According to hybrid DFT (HSE06), GaScO3 (C2/m) has a calculated minimum direct band gap of 5.33 eV.
According to Meep, on r2SCAN+U with the gap of HSE06, lutetium nickelate (P21/c) has an extinction ratio of the wire grid at 193 nm of 11.4 dB and a transmittance of the wire-grid polariser at a wavelength of 193 nm of 46 %.
According to DFT (r2SCAN), behierite (tantalum borate) has a r2SCAN-BTE κ_l ∥ a at 300 K of 43.13 W/(m·K), a BTE-calculated b-direction phonon thermal conductivity κ_ph at 300 K in r2SCAN of 43.13 W/(m·K), a c-axis lattice thermal conductivity at 300 K from the Boltzmann transport equation with r2SCAN of 51.80 W/(m·K), a thermal-conductivity-weighted median phonon mean free path at 300 K from r2SCAN BTE calculations of 188.0 nm, a 4ph scattering rate Γ_4ph normalised by the total rate for heat-carrying modes at 300 K (BTE with r2SCAN force constants) of 2.4 % and a largest principal value of the r2SCAN BTE lattice thermal conductivity tensor at 300 K of 51.80 W/(m·K).
At the r2SCAN+rVV10 level, CdCaGe2As4 (I-4) shows an atomic volume of 26 Å³/atom.
At the DFT (r2SCAN) level, GaLa3O6 (Cmc21) shows an electronic part of the relative permittivity at the r²SCAN level of 4.03.
At the DFT (r2SCAN) level, Pt7TmSb2 (I4/mmm) shows a ΔE_f of -0.7 eV per atom.
According to Boltzmann equation in r2SCAN+U, CuBr2O6 (P21) has a mode-averaged phonon linewidth normalized by frequency at 300 K in r2SCAN with a Hubbard U correction of 8.9 %.
According to DFT (r2SCAN), Rh6CaB4 (P6/mmm) has a magnetic moment per atom of 0.0 μB per atom.